r²SCAN gives Y2AuGe2 [#12] a germanium 4p occupation number per atom of 3.1 and an occupied Ge 4p band center relative to the Fermi level of -3.12 eV.
r²SCAN gives NaRaTiNbO6 [#216] a titanium 3d occupation number per atom of 2.0, an occupied Ti 3d band centre relative to the VBM of -3.08 eV, a niobium 4d occupation number per atom of 2.6, an occupied Nb 4d band centre relative to the VBM of -3.57 eV, an oxygen 2p occupation number per atom of 5.0 and an occupied O 2p band centre relative to the VBM of -2.13 eV.
r2SCAN+rVV10 gives Cd2Sb3Br [#15] a bromine 4p occupation number per atom of 5.7 and an occupied Br 4p band centre relative to the VBM of -2.79 eV.
r2SCAN+rVV10 gives Ni2MnS6 [#12] a nickel 3d occupation number per atom of 8.4, an occupied Ni 3d band centre relative to the VBM of -3.35 eV, a manganese 3d occupation number per atom of 5.3, an occupied Mn 3d band centre relative to the VBM of -3.65 eV, a sulfur 3p occupation number per atom of 4.5 and an occupied S 3p band centre relative to the VBM of -3.57 eV.
r²SCAN predicts that Sr2YNbO6 [#225] has an yttrium 4d occupation number per atom of 1.3, an occupied Y 4d band centre relative to the VBM of -2.52 eV, a niobium 4d occupation number per atom of 2.5, an occupied Nb 4d band centre relative to the VBM of -3.51 eV, an oxygen 2p occupation number per atom of 5.0 and an occupied O 2p band centre relative to the VBM of -1.81 eV.
r²SCAN gives AcAgOS [#129] a silver 4d occupation number per atom of 9.8, an occupied Ag 4d band centre relative to the VBM of -3.52 eV, an actinium 6d occupation number per atom of 1.2, an occupied Ac 6d band centre relative to the VBM of -2.83 eV, an actinium 5f occupation number per atom of 0.4 and an occupied Ac 5f band centre relative to the VBM of -2.24 eV.
r2SCAN+U+rVV10 predicts that TlBa2MnCl8 [P-1] has a thallium 6s occupation number per atom of 2.0, an occupied Tl 6s band centre relative to the VBM of -3.10 eV, a thallium 6p occupation number per atom of 0.7, a barium 5p occupation number per atom of 6.0, an occupied Ba 5p band centre relative to the VBM of -11.10 eV and a manganese 3d occupation number per atom of 5.1.
r²SCAN predicts that Y2Ir3Zn [#166] has an yttrium 4d occupation number per atom of 2.2, an occupied Y 4d band center relative to the Fermi level of -2.80 eV, an iridium 5d occupation number per atom of 8.1, an occupied Ir 5d band center relative to the Fermi level of -2.69 eV, a zinc 3d occupation number per atom of 9.9 and an occupied Zn 3d band center relative to the Fermi level of -7.32 eV.
r²SCAN gives YZrCu [C2/m] an yttrium 4d occupation number per atom of 2.2, an occupied Y 4d band center relative to the Fermi level of -1.67 eV, a zirconium 4d occupation number per atom of 3.2, an occupied Zr 4d band center relative to the Fermi level of -1.25 eV, a copper 3d occupation number per atom of 9.7 and an occupied Cu 3d band center relative to the Fermi level of -3.41 eV.
r2SCAN+U gives Ba2UVO6 [#166] a vanadium 3d occupation number per atom of 3.1, an occupied V 3d band centre relative to the VBM of -2.44 eV, an oxygen 2p occupation number per atom of 4.9 and an occupied O 2p band centre relative to the VBM of -3.77 eV.
r²SCAN predicts that La4O3Br4 [#25] has a lanthanum 5d occupation number per atom of 1.4, an occupied La 5d band centre relative to the VBM of -4.33 eV, a lanthanum 4f occupation number per atom of 0.2, an occupied La 4f band centre relative to the VBM of -4.42 eV, an oxygen 2p occupation number per atom of 4.7 and an occupied O 2p band centre relative to the VBM of -5.00 eV.
r²SCAN gives Ba2Pt2Al [C2/c] a barium 5p occupation number per atom of 6.0, an occupied Ba 5p band center relative to the Fermi level of -13.85 eV, a platinum 5d occupation number per atom of 9.3, an occupied Pt 5d band center relative to the Fermi level of -3.19 eV, an aluminum 3p occupation number per atom of 2.5 and an occupied Al 3p band center relative to the Fermi level of -2.61 eV.